Simulation summary

MgRuGa, (100) film, about 10 Å thick (on the ordered crystal's own axes), with Zn for the outermost Ga by r²SCAN => mean density of states in a window of roughly ±0.2 eV centred on E_F 0.697 states/eV per atom
Sc2ZrNiAu2Al3, (010) film, film thickness ca. 12 Å, Miller–Bravais indices {10-10} in the hexagonal parent, Ag substitution at the outermost Au positions by GGA-PBEsol => mean density of states in a window of roughly ±0.2 eV centred on E_F 0.779 states/eV per atom
Hf2AlB6 [P6/mmm, No. 191] by r2SCAN+SOC => mean density of states in a window of roughly ±0.2 eV centred on E_F 0.135 states/eV per atom
Pt2NiCu3 [C2/m] by LDA => mean density of states in a window of roughly ±0.2 eV centred on E_F 0.596 states/eV per atom
Ta2NbAl2 [P4/mbm], (101) surface, 12.4 Å film by GGA-PBEsol => mean density of states in a window of roughly ±0.2 eV centred on E_F 0.537 states/eV per atom
Mg4AgIn5, (110) film, ~9 Å thick, outermost In replaced by Sn by GGA-PBEsol => mean density of states in a window of roughly ±0.2 eV centred on E_F 0.394 states/eV per atom
(100) VCoGe surface [Pnma, No. 62], 6.0 Å thick by r²SCAN => mean density of states in a window of roughly ±0.2 eV centred on E_F 0.705 states/eV per atom
(11-20) Ir2RhCo3 surface [P3m1, No. 156], 7.9 Å thick by vdW-DF-C09 => mean density of states in a window of roughly ±0.2 eV centred on E_F 1.324 states/eV per atom, spin polarisation of the electronic states near the Fermi level -23.34 %, maximum local spin moment 1.852 Bohr magnetons
La6NiSn2 [Fm-3m, No. 225] by r2SCAN+rVV10 => mean density of states in a window of roughly ±0.2 eV centred on E_F 0.869 states/eV per atom
Hf6SnC [R-3, No. 148] by GGA-PBEsol => mean density of states in a window of roughly ±0.2 eV centred on E_F 0.745 states/eV per atom, arithmetic mean of the Voigt and Reuss shear moduli 61.98 GPa, Young's modulus (Voigt–Reuss–Hill average) 159.9 GPa, second-order elastic constant C11 202.8 GPa, second-order elastic constant C12 74.49 GPa, second-order elastic constant C13 89.47 GPa
Fe4Zn3, (001) film, thickness ≈ 10 Å, indexed as {100} in the underlying cubic cell, Ag substituted for the outermost Zn by GGA-PBEsol => mean density of states in a window of roughly ±0.2 eV centred on E_F 0.848 states/eV per atom, spin polarisation of the electronic states near the Fermi level -37.08 %, maximum local spin moment 2.545 Bohr magnetons
Sc3RuPd2 [P4/mmm], (101) surface, 9.2 Å film by r2SCAN+rVV10 => mean density of states in a window of roughly ±0.2 eV centred on E_F 0.604 states/eV per atom